Sn2HgSe3 (I4/mmm) | HSE06 (remark: doubtful: it includes the strain energy of another functional's geometry) | E_f -0.29 eV atom⁻¹
BiScCa2O6 (R-3) | WC | CBM effective mass 0.78 m0
beta-V2Zn2O7 | HSE06+BSE | exciton binding energy (lowest direct state) 0.764 eV | spectral position of the lowest-energy bright exciton 2.905 eV | refractive index at 589 nm including excitonic effects 2.424
Co2Cu2Ni (P-1), P-1 order with 61% unlike pairs | r²SCAN | E_f 0.09 eV atom⁻¹
SnIrFeMg (F-43m) | LDA | net magnetization 0.04 μ_B/atom
Zr3S2Se4 (P3m1) | rev-vdW-DF2 | E_f -1.48 eV atom⁻¹
SnLi4S4 (I-42m) | r²SCAN | polycrystalline shear modulus in the Voigt-Reuss-Hill approximation 12.48 GPa | Young's modulus (Voigt–Reuss–Hill average) 31.77 GPa | elastic stiffness c11 52.27 GPa | elastic stiffness c12 14.83 GPa | elastic stiffness c13 17.29 GPa
GaAlIn3P2As3 (Pm), -1.6% uniaxial strain along [001] | HSE06 | calculated band gap 1.11 eV